DFT results

With r2SCAN, we obtain for the (012) surface of MoCoP (Pnma) a WF of 4.33 eV.